DFT results

Si–Si bond cleavage in the silicon cluster model SiH(SiH₃)F-SiH₃ by OH⁻ in the presence of N(CH₃)₄⁺ in aqueous solution, 3 additional explicit water molecules, 1 M preassociated etchant, associative pathway | ωB97M-V/SMD//B3LYP-D4 (remark: this method missed its lab check; the change with temperature is unreliable) | ΔG‡(80 °C, largest rise from reactants or any earlier minimum): 39.0 kJ/mol | log₁₀(k_TST/s⁻¹) per bond (80 °C, [preassociated etchant] = 1 M): 7.1
B–N bond rupture of B(NH₂)₂–NHB(NH₂)₂, a boron nitride cluster model, by water-solvated HF with H₃O⁺, 3 additional explicit water molecules, 1 M preassociated etchant, associative pathway | ωB97M-V/SMD//B3LYP-D4 (remark: this method missed its lab check; the change with temperature is unreliable; probably overstates the barrier, as another protonated group would leave first) | ΔG‡(80 °C, largest rise from reactants or any earlier minimum): 74.4 kJ/mol | log₁₀(k_TST/s⁻¹) per bond (80 °C, [preassociated etchant] = 1 M): 1.9
In–As oxidation by H₂O₂(aq) in InAs modeled as the In(OH)₂(H₂O)-AsH₂ cluster, multistep oxidation in 1 M etchant with 4 extra explicit solvent waters | ωB97M-V/SMD//B3LYP-D4 (remark: this method missed its lab check; the change with temperature is unreliable; B3LYP-D4 and ωB97M-V disagree, so the saddle may be misplaced; probably too high, as this functional overestimates saddles with a long O-O bond; the metal has fewer neighbors than in many solids, so may react far more easily than its film; the metal may hold too few waters; ωB97M-V's barriers on metals are below measured ones) | ΔG‡(80 °C, largest rise from reactants or any earlier minimum): 122.6 kJ/mol | log10 of the reaction rate per bond in 1/s from the Eyring equation at 80 °C with 1 M etchant: -5.3
Ga–As bond cleavage in Ga(OH)₂(H₂O)-AsH₂ (a cluster model of GaAs) by HF in aqueous solution, plus 2 explicit H2O, etchant conc. 1 M, route beginning with attachment of the incoming group to the metal | ωB97M-V/SMD//B3LYP-D4 (remark: this method missed its lab check; the change with temperature is unreliable; the metal has fewer neighbors than in many solids, so may react far more easily than its film; the metal may hold too few waters; ωB97M-V's barriers on metals are below measured ones) | ΔG‡(80 °C, largest rise from reactants or any earlier minimum): 80.0 kJ/mol | log10 of the reaction rate per bond in 1/s from the Eyring equation at 80 °C with 1 M etchant: 1.0
the aqueous cleavage of the Ge-Ge bond of GeH(OH)2-GeH3 (a cluster model of germanium) by water (helped by H3PO4), 3 further explicit waters, etchant at 1 mol/L, direct path with no adduct | ωB97M-V/SMD//B3LYP-D4 (remark: this method missed its lab check; the change with temperature is unreliable; ωB97M-V's barriers for Ge and SiGe are far above those from measured etch rates) | ΔG‡(80 °C, largest rise from reactants or any earlier minimum): 163.7 kJ/mol | log10 of the reaction rate per bond in 1/s from the Eyring equation at 80 °C with 1 M etchant: -11.3 | ΔG‡(160 °C, largest rise from reactants or any earlier minimum): 180.4 kJ/mol | log10 of the reaction rate per bond in 1/s from the Eyring equation at 160 °C with 1 M etchant: -8.8
aqueous-phase hydrolysis of the Si-N linkage by water in the Si(NH₂)₃-N(CH₃)SiH₃ cluster representing SiCN, associative mechanism, in pure water, 3 extra water molecules treated explicitly | ωB97M-V/SMD//B3LYP-D4 (remark: this method missed its lab check; the change with temperature is unreliable; ωB97M-V's Si-N barriers are far below those from measured etch rates) | ΔG‡(80 °C, largest rise from reactants or any earlier minimum): 93.3 kJ/mol | ΔG‡(160 °C, largest rise from reactants or any earlier minimum): 107.8 kJ/mol
Sn–O bond cleavage in Sn(OH)F₂-OSn(OH)₃ (a cluster model of SnO₂) by HF in aqueous solution, plus 3 explicit H2O, etchant conc. 1 M, route beginning with attachment of the incoming group to the metal | ωB97M-V/SMD//B3LYP-D4 (remark: this method missed its lab check; the change with temperature is unreliable; the metal has fewer neighbors than in many solids, so may react far more easily than its film; the metal may hold too few waters; ωB97M-V's barriers on metals are below measured ones; forms with a further bridge, which can be much lower, were left out) | ΔG‡(80 °C, largest rise from reactants or any earlier minimum): 63.7 kJ/mol | log10 of the reaction rate per bond in 1/s from the Eyring equation at 80 °C with 1 M etchant: 3.4